DFT results

Crystal & Symmetry & Case & Method & Calculated largest energy gap near the Fermi level [eV] & Calculated E$_{LUMO}$ − E$_{HOMO}$ [eV] \\
\hline
Ga$_{3}$Al$_{2}$N$_{2}$As$_{3}$ & Cm, No. 8 & substitutional Pb on the Al site (next to 2 N), 1 in every 8 substituted & HSE06 hybrid DFT & 0.414 & 0.000 \\